{"compound": "CoAgAl intermetallic", "space_group": "No. 216", "method": "r2SCAN meta-GGA", "remark": "not the ground state", "computed band gap [eV]": 0.00}
{"compound": "Cs2Cd2Cl3I3", "space_group": "No. 115", "method": "HSE06 hybrid DFT", "computed band gap [eV]": 1.31}
{"compound": "CuInO2 (copper indium oxide)", "space_group": "No. 194", "method": "GW (G0W0@PBE)", "computed band gap [eV]": 1.73}
{"compound": "Ag2CuNi intermetallic", "space_group": "No. 123", "system": "under 16 GPa pressure", "method": "AM05", "computed band gap [eV]": 0.00}
{"compound": "InGa3Al2P6", "space_group": "P-4m2", "system": "-3% biaxial strain in the (110) plane", "method": "GW (G0W0@PBE)", "computed band gap [eV]": 1.71}
{"compound": "NiAl2B6 (nickel aluminum boride)", "space_group": "No. 12", "method": "DFT (PBEsol)", "computed band gap [eV]": 0.00}
{"compound": "Ge7Si5", "space_group": "C2", "method": "optB88-vdW", "computed band gap [eV]": 0.49}
{"compound": "Al3PAs2", "space_group": "No. 44", "system": "at the lattice parameters of Ga3PAs2", "method": "PBEsol+D3(BJ)", "computed band gap [eV]": 1.30}